r²SCAN+U predicts that SnCoLi2O4 [No. 119] has a volume of 10 Å³/atom.